Simulation summary

With DFT (r2SCAN), we obtain for an O atom (bonded to 3 Ga; 3.34 Å from the defect) at interstitial H (charge +1; as a hydroxyl; nearest metals Ga at 2.4 Å, Zn at 2.5 Å, Zn at 2.5 Å, Ga at 2.6 Å and Ga at 2.8 Å) in amorphous Ga-Zn-O with Ga:Zn = 5:1 (remark: not checked against measurements; a learned potential made the glass; without the cell's charged background, about 0.2 eV higher per unit of positive charge; with the core hole its sign may differ) an initial-state O 1s binding-energy shift (relative to its element's mean in the defect-free film) of 0.65 eV and an initial-state O 1s binding-energy shift (relative to the same atom without the defect) of 0.14 eV. With DFT (r2SCAN), we obtain for an O atom (bonded to 2 In and 1 Zn; 2.67 Å from the defect) at an O vacancy with one H 2.3 Å away (charge -1; as H on metal; the missing O was bonded to 1 In, 1 Ga and 1 Zn; the metals nearest to the vacant site are Ga at 1.6 Å, In at 1.8 Å, Zn at 2.6 Å, Zn at 2.9 Å and Ga at 3.4 Å) in amorphous indium gallium zinc oxide with an atomic ratio of In:Ga:Zn = 2:1:1 (remark: not checked against measurements; a learned potential made the glass; metals trap two of the electrons, and in HSE06 such forms are almost never as stable as charge +1; without the cell's charged background, about 0.2 eV higher per unit of positive charge; with the core hole its sign may differ) an initial-state O 1s binding-energy shift (relative to its element's mean in the defect-free film) of -0.35 eV and an initial-state O 1s binding-energy shift (relative to the same atom without the defect) of -0.20 eV.